Computed values

Formula; System; Functional; Remark; Result
alpha-gallium mononitride; Ca_Ga-Sc_Ga, charge 0, spin 1/2, about C1 symmetry, nucleus: Ga with 4 N at 1.93 to 1.95 Å, 3.36 Å from the atom with the most spin; PBEsol on HSE06 geometries; -; "quadrupole coupling eQVzz/h of ⁶⁹Ga -2.53 MHz; net spin on the atom (in its Voronoi cell) -0.001 electrons"
monoclinic gallia; F_O-Li_Ga, charge +1, spin 1, on the Ga site with 4 O at a mean 1.84 Å and the O site with 3 Ga at a mean 1.91 Å, about Cs symmetry, nucleus: Ga with 4 O at 1.83 to 1.86 Å, 3.27 Å from the atom with the most spin; DD-PBE0 on HSE06 geometries; the sign means little, as η is near 1; quadrupole coupling eQVzz/h of ⁶⁹Ga -16.4 MHz